Calculated properties

1. ordered Mg0.4Cd0.4Zn0.2Te (space group No. 119): DFT (LDA) harmonic average of the effective mass of holes over crystal directions 0.251 mₑ